* monoclinic Co₄Si₃ (No. 4): r²SCAN (remark: the magnetic order is undecided) net moment 0.30 μB per atom
* tetragonal GaBN₂ (No. 122): r²SCAN net moment 0.00 μB per atom
* Re4OsC (R-3m): r²SCAN net moment 0.00 μB per atom
* trigonal Sc₃TiMnP₅ (No. 156): r2SCAN+rVV10 (remark: the magnetic order is undecided) net moment 0.39 μB per atom